zinc-blende SiC, Mo substituting for Si (Mo_Si), 3C polytype, charge +1, spin 1/2, about D2d symmetry, nucleus: Si with 4 C at 1.88 to 1.89 Å, 6.18 Å from the atom with the most spin, mean of 8 alike; DD-PBE0 on HSE06 geometries (remark: the isotropic part lacks core polarization); Si-29 contact hyperfine constant -1.77 MHz; anisotropic ²⁹Si hyperfine constant b (A∥ = a + 2b) -0.14 MHz